When HfTi2Zn3 in P4/mmm is calculated with HSE12, the calculated E_gap is 0.00 eV.
We ran r2SCAN+rVV10 on CrTeBr in P-1 and found that its magnetic moment is 1.00 μB/atom.
We ran r2SCAN0 on neutral antisite Se on the Pb sublattice (SePb) (next to 2 S and 4 Te) in Pb₅SSe₂Te₂ in Immm, #71 (supercell size: 30 atoms) and found that its calculated width of the largest electronic gap close to EF is 1.324 eV and its calculated HOMO-LUMO energy gap ΔEHL is 1.324 eV.
We ran DFT-PBEsol on a substitutional Ti impurity at the Cr site (TiCr) (site 2 of 2) in MgCr₄S₈ in R3̄m, #166 (1/8 substitution) and found that its DOS within ~0.4 eV of EF is 0.457 states/eV per atom, its spin polarisation near the Fermi level is 81.30 %, its net spin magnetisation per cell is 17.98 Bohr magnetons and its maximum site-projected spin moment is 2.559 Bohr magnetons.
We ran DFT-HSE06 on CaNiO3 in R-3c and found that its calculated lowest direct band-gap energy E_dir is 0.585 eV.
We ran DFT-PBEsol on Sc₄SnC₂Se(112̄0) surface in P6̄m2, #187 (8.5 Å thick film) and found that its calculated E_gap is 0.00 eV.
We ran PET-OMat-S (machine-learned potential) on Nb8Ru in I4/mmm (remark: without LO-TO splitting) and found that its top zone-centre optical mode is 217 1/cm.
When a neutral vacant Pd site (VPd) (10-fold site) in ScPdSn in P6̄2c, #190 (36-atom cell, chemical potentials of the pure elements) is calculated with DFT-PBEsol (remark: doubtful), the formation energy is 2.30 eV.
We ran AM05 on ZrZn₃ in Pm3̄m, #221 and found that its DOS within ~0.4 eV of EF is 0.649 states/eV per atom.
We ran GAM on Pt₂PdGe₄(101̄1) surface in R3̄m, #166 (10.2 Å thick film) and found that its DOS within ~0.2 eV of EF is 0.432 states/eV per atom.
We ran DFT (LDA) on a substitutional Ta impurity at the Ag site (TaAg) in AgInSe₂ in R3̄m, #166 (1/13 substitution) (remark: doubtful: it includes the strain energy of another functional's geometry) and found that its energy of substitution is -1.02 eV.
When a 2D sheet of Hf₄SSe₆Te in Cm, #8 (layer count 1) is calculated with rVV10, the ionization potential (IP) is 5.30 eV.